DFT results

Formula & Symmetry & Case & Theory & Computed smallest direct gap [eV] & measured \\
\hline
IrSiTe & No. 14 & - & HSE06 & 1.870 & - \\
Cd2ZnS2Te & Imm2 & (010) surface, 8.4 Å film & r2SCAN & 1.306 & - \\
CaMgGe & No. 62 & - & r²SCAN+rVV10 & 0.240 & - \\
CuHgInTe$_3$ & No. 8 & - & HISS & 0.839 & - \\
Ga$_5$PAs$_4$ & No. 119 & (100) slab, d$_{slab}$ = 7.9 Å & HSE12s & 2.036 & bulk GaP0.2As0.8 (alloy, F-43m): band gap = 1.65 eV (300 K, direct, electroreflectance) \\
ordered In$_{0.25}$Ga$_{0.25}$Al$_{0.5}$P & #121 & - & r2SCAN & 2.077 & - \\
Ag2HgGeSe3Te & Cm & (010) surface, 8.4 Å film & HSE06 & 1.984 & - \\
ScCuOS & No. 166 & (11$\bar{2}$0) slab, d$_{slab}$ = 5.4 Å & r2SCAN & 1.080 & - \\